Simulation summary

DFT (PBEsol) gives LaYCu₂ in Fm-3m a volume of 22 Å³ per atom.

HSE06 hybrid DFT predicts that SrLaCuSe₃ in P2₁/m has a volume of 28 Å³ per atom.